First-principles data

crystal; space group; case; theory; result; measured
Li4O; P-3m1; -; DFT (r2SCAN); "mass per unit volume 1.08 g/cm3; decomposition energy (negative if stable) 13 meV per atom; cohesive energy per atom 3.01 eV/atom; electronic DOS g(EF) 0.19 per eV per atom"; -
SrAlO2F; P1; -; DFT (r2SCAN); "mass per unit volume 3.83 g/cm3; cohesive energy per atom 5.90 eV/atom"; -
HgZnS₂ (mercury zinc sulfide); I4̄2d; -; r2SCAN+rVV10; "mass per unit volume 6.18 g/cm3; decomposition energy (negative if stable) 25 meV per atom; cohesive energy per atom 2.73 eV/atom"; -
CrCsFeLiO₉V₂; P2₁/m; -; DFT (r2SCAN); "mass per unit volume 3.71 g/cm3; decomposition energy (negative if stable) 38 meV per atom; cohesive energy per atom 5.38 eV/atom"; -
LaCo₆Si₆ (lanthanum cobalt silicide); R3̄m; no spin; DFT (r2SCAN); "mass per unit volume 6.41 g/cm3; cohesive energy per atom 4.91 eV/atom; electronic DOS g(EF) 0.652 per eV per atom"; -
Pm-U-Sn compound PmUSn₃; P1̄; -; DFT (r2SCAN); "mass per unit volume 8.99 g/cm3; decomposition energy (negative if stable) 34 meV per atom; electronic DOS g(EF) 0.45 per eV per atom"; -
Hf-Co-Sn compound HfCoSn; P6̄2m; -; DFT (r2SCAN); "mass per unit volume 11.44 g/cm3; decomposition energy (negative if stable) 13 meV per atom; cohesive energy per atom 5.16 eV/atom; electronic DOS g(EF) 0.21 per eV per atom"; -
Y6B; R-3m; -; DFT (r2SCAN); "mass per unit volume 4.52 g/cm3; decomposition energy (negative if stable) 45 meV per atom; cohesive energy per atom 4.51 eV/atom; electronic DOS g(EF) 0.70 per eV per atom"; -
C₄I₅K₄Pt₂Rb₅; C2/m; -; r2SCAN+rVV10; "mass per unit volume 3.75 g/cm3; cohesive energy per atom 3.80 eV/atom"; -
MnSiO3; P21/c; -; r2SCAN+U; "mass per unit volume 3.78 g/cm3; decomposition energy (negative if stable) -1 meV per atom"; density = 3.819 g/cm³ (primitive clinopyroxene)
Cu₃AlAs₂ (copper aluminum arsenide); Cm; no spin; r2SCAN+rVV10; "mass per unit volume 6.00 g/cm3; cohesive energy per atom 3.89 eV/atom; electronic DOS g(EF) 0.168 per eV per atom"; -
Ti-W-In compound Ti₅W₃In₂; R3̄m; -; DFT (r2SCAN); "mass per unit volume 10.05 g/cm3; decomposition energy (negative if stable) 125 meV per atom; cohesive energy per atom 5.27 eV/atom; electronic DOS g(EF) 0.86 per eV per atom"; -
Zr2TiN4; Pnma; -; DFT (r2SCAN); "mass per unit volume 6.00 g/cm3; decomposition energy (negative if stable) 45 meV per atom; cohesive energy per atom 6.76 eV/atom"; -
CuMgMnPtSe4; P-1; -; r2SCAN+rVV10; "mass per unit volume 6.88 g/cm3; decomposition energy (negative if stable) 181 meV per atom; cohesive energy per atom 3.88 eV/atom; electronic DOS g(EF) 0.10 per eV per atom"; -
Mg2TiO3; Immm; -; r2SCAN+U; "mass per unit volume 4.03 g/cm3; decomposition energy (negative if stable) 103 meV per atom"; -
TaFe₂As₃ (tantalum iron arsenide); P6̄m2; -; r2SCAN+rVV10; "mass per unit volume 9.10 g/cm3; decomposition energy (negative if stable) 83 meV per atom; cohesive energy per atom 4.81 eV/atom; electronic DOS g(EF) 0.31 per eV per atom"; -